[r2SCAN] ordered Ga0.8Al0.2P (I-4m2, No. 119), at p = 4.5 GPa: energy at which optical absorption first reaches 10 per micrometre = 3.360 eV, 589 nm reflectivity = 28.25 %, refractive index at 589 nm = 3.269, extinction coefficient at 589 nm = 0.005, extinction coefficient at 193 nm = 3.149
[HSE06] Ba2TlVO6 (R-3, No. 148), in the Ba2TlNbO6 lattice (remark: doubtful): calculated energy gap = 2.06 eV